Calculations on SrPdPt3B (P6/mmm) with r2SCAN yield an interband ε2 (3 eV) of 12 and an interband ε2 (5 eV) of 4.6.
Calculations on Sc2Pt4GaGe (Amm2, orthorhombic) with r2SCAN yield an interband ε2 (3 eV) of 14 and an interband ε2 (5 eV) of 10.
With r2SCAN, we obtain for SrCaCu3 (Cmcm) an interband ε2 (3 eV) of 6.0 and an interband ε2 (5 eV) of 2.8.
Calculations on PtCuIn (P4/nmm, tetragonal) with r2SCAN yield an interband ε2 (3 eV) of 8.9 and an interband ε2 (5 eV) of 6.4.
Calculations on Zr2AlSn3 (Amm2) with r2SCAN yield an interband ε2 (0.5 eV) of 41, an interband ε2 (0.75 eV) of 29, an interband ε2 (1 eV) of 27, an interband ε2 (1.25 eV) of 26, an interband ε2 (1.5 eV) of 24 and an interband ε2 (2 eV) of 23.
Calculations on AgGa3 (Pm-3m, cubic) with r2SCAN yield an interband ε2 (0.5 eV) of 62, an interband ε2 (0.75 eV) of 27, an interband ε2 (1 eV) of 29, an interband ε2 (1.25 eV) of 46, an interband ε2 (1.5 eV) of 39 and an interband ε2 (2 eV) of 27.
Calculations on Ca5MgCu (P4/mmm, tetragonal) with r2SCAN yield an interband ε2 (3 eV) of 2.4 and an interband ε2 (5 eV) of 3.9.
Calculations on Ce2Ni21B6 (Fm-3m) with r2SCAN yield an interband ε2 (0.5 eV) of 71, an interband ε2 (0.75 eV) of 61, an interband ε2 (1 eV) of 44, an interband ε2 (1.25 eV) of 44, an interband ε2 (1.5 eV) of 30 and an interband ε2 (2 eV) of 19.
Calculations on Mg4Rh5Ga (P4/mmm) with r2SCAN yield an interband ε2 (3 eV) of 9.2 and an interband ε2 (5 eV) of 6.0.
With r2SCAN, we obtain for Rh3Zn3Ga (Cmmm, orthorhombic) an interband ε2 (3 eV) of 9.8 and an interband ε2 (5 eV) of 6.6.
With r2SCAN, we obtain for Ag6Au2Zn (C2/m, monoclinic) an interband ε2 (0.5 eV) of 87, an interband ε2 (0.75 eV) of 29, an interband ε2 (1 eV) of 20, an interband ε2 (1.25 eV) of 9.9, an interband ε2 (1.5 eV) of 5.9 and an interband ε2 (2 eV) of 4.0.
Calculations on Au3ZrTe4 (P-43m, cubic) with r²SCAN+rVV10 yield an interband ε2 (0.5 eV) of 14, an interband ε2 (0.75 eV) of 8.0, an interband ε2 (1 eV) of 3.7, an interband ε2 (1.25 eV) of 1.5, an interband ε2 (1.5 eV) of 1.0 and an interband ε2 (2 eV) of 4.7.
With r2SCAN, we obtain for La2ZnSi3 (P-6m2, hexagonal) an interband ε2 (3 eV) of 12 and an interband ε2 (5 eV) of 9.3.
With r²SCAN+rVV10, we obtain for InHfTe2 (P-3m1) an interband ε2 (3 eV) of 8.8 and an interband ε2 (5 eV) of 12.
Calculations on TaNb4C5 (Immm, orthorhombic) with r2SCAN yield an interband ε2 (0.5 eV) of 23, an interband ε2 (0.75 eV) of 27, an interband ε2 (1 eV) of 11, an interband ε2 (1.25 eV) of 8.1, an interband ε2 (1.5 eV) of 8.6 and an interband ε2 (2 eV) of 8.9.
With r²SCAN+rVV10, we obtain for LaYBi2 (R-3m) an interband ε2 (3 eV) of 13 and an interband ε2 (5 eV) of 9.3.